| Crystal | Symmetry | Theory | Density of electronic states at ε_F [per eV per atom] |
|---|---|---|---|
| Ba2Hg3O14Pd7 | C2/m | r²SCAN | 0.12 |
| AlFe6Ti5 | Immm | r²SCAN | 0.26 |
| NNb3Rh | Cmcm | r²SCAN | 0.76 |
| Ni2PtSe6 | C2/m | r²SCAN+rVV10 | 0.43 |
| CoFe3Pt4 | Pmma | r²SCAN | 0.62 |
| LaRu3Si2 | P6/mmm | r²SCAN | 0.26 |
| Al7Au2Ca3 | R-3m | r²SCAN | 0.38 |
| Sc3PdGa3 | C2/m | r²SCAN | 0.49 |
| GaSc6Si2 | Immm | r²SCAN | 0.59 |
| RhPd3Cu12 | P4/mmm | r²SCAN | 0.49 |
| Ag2Mg9Sr | I4_1/amd | r²SCAN | 0.50 |
| Er5S7 | C2/m | r²SCAN | 0.11 |
| Dy4InRh | F-43m | r²SCAN | 0.51 |
| B3SiY2 | Fmmm | r²SCAN | 0.25 |
| FeGe2Ho | P2_1/m | r²SCAN | 0.46 |
| AlGePt5 | P4/mmm | r²SCAN | 0.42 |
| Au4CuY5 | P4/mmm | r²SCAN | 0.51 |
| Au3In4K | P4/mmm | r²SCAN | 0.39 |
| Ni4Rh7Ir | P-1 | r²SCAN | 1.21 |
| As3Mn4 | C2/m | r²SCAN | 0.28 |
| CaPd4Sc3 | R-3m | r²SCAN | 0.54 |
| Sc4SeTe4 | C2/m | r²SCAN+rVV10 | 0.44 |
| Au2Ba6Ni | Pnnm | r²SCAN | 0.63 |
| BaMn2O5Y | P4/nmm | r²SCAN+U | 0.070 |